DFT results

Hf2Zr3N5 (space group C2/m), +4.5% shear strain between [001] and [010] | PET-OMat-S (machine-learned potential) | energy relative to the unstrained cell 12.28 meV/atom | shear stress 7.423 GPa
Ni3Al4 (space group R-3m), +6.75% shear strain between [0001] and [1-100] | MEAM (force field) | energy relative to the unstrained cell 11.80 meV/atom | shear stress 3.912 GPa
HfO4Zr (space group Cmmm), [100]–[010] shear strain: +6.75% | DFT-PBE | energy relative to the unstrained cell 7.276 meV/atom | shear stress 2.672 GPa
GeNi4Si3 (space group Pm), ε_biax = -1.2% in the (010) plane | DFT-PBEsol (remark: doubtful) | energy relative to the unstrained cell 1.535 meV/atom
HfPtSe4 (space group C2/m), ε_biax = -0.5% in the (100) plane | r2SCAN+D3(BJ) | energy relative to the unstrained cell 0.519 meV/atom | mean in-plane stress, positive in tension -0.636 GPa
Al2O3 (space group R3m), +0.75% biaxial strain in the (0001) plane | DFT (LDA) | energy relative to the unstrained cell 1.700 meV/atom | mean in-plane stress, positive in tension 4.265 GPa
PtS2Se2Zr, 2D sheet, uniaxial strain of +1.5% parallel to the shortest primitive vector | PET-OMAD-S (machine-learned potential) | energy relative to the unstrained cell 1.682 meV/atom | uniaxial stress, positive in tension 0.997 N/m
NiAg2Al5 (space group Pmm2), +1.2% biaxial strain in the (001) plane | MACE-MPA-0 (machine-learned potential) | energy relative to the unstrained cell 1.432 meV/atom | mean in-plane stress, positive in tension 1.236 GPa
InGaZnO4 (space group R3m), +1.5% uniaxial strain along [1-100], other dimensions held | PET-OMat-S (machine-learned potential) | energy relative to the unstrained cell 1.895 meV/atom | uniaxial stress, positive in tension 3.316 GPa
NbO4V (space group I4_1md), -3% uniaxial deformation along [001] | PET-OMat-S (machine-learned potential) | energy relative to the unstrained cell 9.130 meV/atom | uniaxial stress, positive in tension -8.373 GPa
TlInN2 (space group Cm), +1.5% shear strain between [001] and [010] | PET-OMAD-S (machine-learned potential) | energy relative to the unstrained cell 0.475 meV/atom | shear stress 0.620 GPa
alpha-Zr (space group P6_3/mmc), [0001]–[1-100] shear strain: +1.12% | EAM (force field) | energy relative to the unstrained cell 0.442 meV/atom | shear stress 0.539 GPa
NiO, 2D sheet, in-plane uniaxial ε = +2.4%, ⊥ shortest lattice translation | rigid-ion Morse (force field) | energy relative to the unstrained cell 6.893 meV/atom | uniaxial stress, positive in tension 2.180 N/m
Mo2Ti2Si3Ge (space group Pm), +1% biaxial strain in the (001) plane, other dimensions held | PET-OMAD-S (machine-learned potential) | energy relative to the unstrained cell 2.494 meV/atom | mean in-plane stress, positive in tension 2.622 GPa
Al3N8V3 (space group R-3m), ε_biax = -4.5% in the (0001) plane | PET-MAD-S 1.6+D3(BJ) (machine-learned potential) | energy relative to the unstrained cell 55.36 meV/atom | mean in-plane stress, positive in tension -21.87 GPa
AlN (space group F-43m), -1.6% biaxial strain in the (110) plane | DFT-PBE | energy relative to the unstrained cell 7.825 meV/atom | mean in-plane stress, positive in tension -7.333 GPa
Al6N8SnZn (space group Pm), uniaxial ε_[010] = -4.5%, ε⊥ = 0 | DFT-PBE (remark: doubtful) | energy relative to the unstrained cell 25.25 meV/atom
C3MoN3Ta5 (space group P3m1), +2% uniaxial deformation along [11-20] | PET-OMat-S (machine-learned potential) | energy relative to the unstrained cell 5.839 meV/atom | uniaxial stress, positive in tension 8.458 GPa
YScInN3 (space group P3m1), +1.2% shear strain between [11-20] and [0001] | PET-OMat-S (machine-learned potential) | energy relative to the unstrained cell 0.446 meV/atom | shear stress 0.908 GPa
In5As4Sb (space group I-4m2), +0.75% shear strain between [100] and [001] | MACE-MPA-0+D3(BJ) (machine-learned potential) | energy relative to the unstrained cell 0.152 meV/atom | shear stress 0.217 GPa
spinel Ga2O4Zn, +3.6% uniaxial deformation along [111] | DFT-PBEsol | energy relative to the unstrained cell 11.27 meV/atom | uniaxial stress, positive in tension 9.944 GPa
As3BGa2 (space group Imm2), ε_biax = -3% in the (010) plane | DFT-PBE | energy relative to the unstrained cell 20.94 meV/atom | mean in-plane stress, positive in tension -5.630 GPa
AlGaIn3P5 (space group Imm2), [100]–[010] shear strain: +1.8% | SevenNet-0 (machine-learned potential) | energy relative to the unstrained cell 0.597 meV/atom | shear stress 0.441 GPa
Cd3ZnSe4 (space group P3m1), +3% shear strain between [11-20] and [1-100] | Stillinger-Weber (force field) | energy relative to the unstrained cell 2.450 meV/atom | shear stress 0.984 GPa